compound, space group, system, theory, remark, result
Ag2In2TeSe3, C2, Co on In's site, r2SCAN+rVV10 with HSE06 band edges, -, no. of unpaired e⁻ (charge 0) 4; no. of unpaired e⁻ (charge -1) 3
CdZn2Te3, "Cc, #9", "tellurium-on-zinc antisite defect (Te_Zn), site 4a at 0.0 0.42 0.0", r2SCAN+rVV10 with HSE06 band edges, -, no. of unpaired e⁻ (charge +2) 0.00; no. of unpaired e⁻ (charge +1) 1; no. of unpaired e⁻ (charge 0) 0.00; no. of unpaired e⁻ (charge -1) 1; no. of unpaired e⁻ (charge -2) 0.00
SrZrF6, Cmme, La on Sr's site, r2SCAN with HSE06 band edges, further charges may be stable, no. of unpaired e⁻ (charge +1) 0.00; no. of unpaired e⁻ (charge 0) 1
La2Si2O7, C2/m, Eu on La's site, r2SCAN with HSE06 band edges, -, no. of unpaired e⁻ (charge +1) 5; no. of unpaired e⁻ (charge 0) 6; no. of unpaired e⁻ (charge -1) 7